formula, space group, case, theory, remark, result
Si, "Fd-3m, no. 227", "ordered alloy formed by replacing 1 out of every 8 Si atoms with B, neutral Si7B cell of symmetry P-43m", r2SCAN, -, average lattice parameter a referred to the host unit cell 5.241 Å; volume change per B atom relative to the pure host -17.1 Å3
anatase polymorph of TiO2 doped substitutionally with 1 Ba (for Ti) and interstitially with 2 H per 16 formula units, -, "lowest arrangement found, stress-free, space group C2", PBEsol, not checked against measurements, "lowest non-acoustic phonon frequency at the gamma point (50-atom cell, LO-TO splitting omitted) 41 cm-1; frequency of the hardest optical Γ mode in the 50-atom cell with no LO-TO correction 3442 cm-1"
monoclinic HfO2, -, "Si-for-Hf substitution next to N at an interstitial site, charge -1, at a 4-fold site of O, C1 symmetry", r2SCAN, -, average distance between the defect Si atom and 3 neighboring O atoms 1.664 Å; d(N–O) at the defect 1.449 Å; net μ_spin 0 μB
a Ga dangling bond (backed by three N) with added H near the interface of SiO2 on GaN(1-100), -, 0.6 Å into the GaN from interface 1, HISS, one site in one model; a lower structure may be missing; the passivant doesn't stay bonded at the defect; the defect moves or rebonds away from this site; not checked against measurements, "E_pass (vs. H2 molecules, E_F at GaN midgap, exothermic if negative) -0.20 eV"
the reaction Ru(dmbd)(CO)3* + O* → Ru(CH3C(CH)C(CH2)CH3)(CO)3* + OH* on Ru(0001), -, "dmbd: 2,3-dimethylbutadiene", harmonic transition-state theory on rev-vdW-DF2, this method missed its lab check on barriers, "log10 of the reverse rate constant in s⁻¹ at 300 °C, per site at unit coverages -1.2"
gas-phase ligand exchange Ru(MeCp)2 + AlH3 → RuH(MeCp) + AlH2(MeCp), -, -, transition-state theory with Eckart tunneling on ωB97M-V//ωB97X-D3(BJ), "not checked against measurements; in ωB97M-V at 300 °C it's limited by the products' separation, so only an upper bound", "log10 per-collision reaction probability (HPL, 100 °C) -34.2; log10 per-collision reaction probability (HPL, 200 °C) -26.2; log10 per-collision reaction probability (HPL, 300 °C) -20.9; log10 per-collision reaction probability (HPL, 400 °C) -17.2"
amorphous SiO2 with 4.1 OH per nm², -, "reaction O-[C3H9Si]* + HfI4 → O-HfI3* + [C3H9Si]I at a full inhibitor layer of (dimethylamino)trimethylsilane (bound by SiMe3(NMe2) + H* → SiC3H9* + C2H7N; 2.8 per nm²), less one molecule per cell,, 1.45 nm² cell, gas at 10 Pa", transition-state theory on r2SCAN+rVV10, not checked against measurements; an unconfirmed saddle; one patch of a glass that a learned potential made; the slab has a lower form; with estimated vibrations, "lg(A/s⁻¹) for the forward reaction of the adsorbed reactant, T = 250 °C 13.1; log10[k(250 °C)/s⁻¹] for the adsorbed precursor state reacting -9.1"
amorphous InGaZnO4, -, "H atom (neighbours In at 1.88 Å (which has 5 O), Ga at 1.95 Å (4 O); nearest O at 2.49 and 2.55 Å) at interstitial H (charge -1; as H on metal; nearest metals In at 1.9 Å, Ga at 2.0 Å, Zn at 2.6 Å, Ga at 3.1 Å and Zn at 3.4 Å)", HSE06 on r2SCAN geometries, "such values missed their lab check, which had only other elements; a learned potential made the glass; usually not the lowest form at this charge", quadrupolar coupling C_Q(²H) 0.035 MHz; EFG tensor asymmetry 0.77
"transfer of CO from adsorbed Mo(CO) to the Mo(110) surface, leaving a Mo adatom", -, -, optB88-vdW//rev-vdW-DF2, the same calculation in rev-vdW-DF2 missed its lab check; the top lies below the separated reactants or products, "E_TS − E_IS, with the adsorbed reactant as initial state 0.11 eV"
gas-phase dissociative ionization e⁻ + VCl3(NMe2) → VCl2(NMe2)⁺ + Cl + 2 e⁻, -, -, PBE0-D3(BJ)//ωB97X-D3(BJ), not checked against measurements, thermodynamic energy threshold E_thr at 0 K 11.34 eV
molybdenum interstitial in amorphous Zr41Si11N48, -, "relaxed from the largest voids, mean over sites", r2SCAN, this method missed its lab check; a learned potential made the glass; the electronic state varies in some hops; the glass settled further at some sites; single hops understate the barrier to diffusion, "energy barrier of the most facile single hop 1.51 eV; insertion energy at the transition state of the easiest hop, with respect to bulk Mo 2.80 eV"
beta-Si3N4, -, "Rh at an interstitial site, net spin 0 μB at charge -1 and 1 μB at charge -2", HISS + one-dimensional multiphonon theory with HSE06 coupling, "one charge is never the lowest (negative U); such values missed their lab check badly, and real capture can be far faster", electron capture cross section by direct multiphonon emission at room temperature for the defect in charge state -1 2.4e-20 cm²